Calculated properties

| compound | symmetry | theory | lowest optical phonon frequency at Γ (imaginary shown as negative) [1/cm] | optical anisotropy Δn (n$_e$ − n$_o$) |
|---|---|---|---|---|
| NaRa2O6Br | Fm-3m | GGA-PBEsol | 91.40 | 0.000 |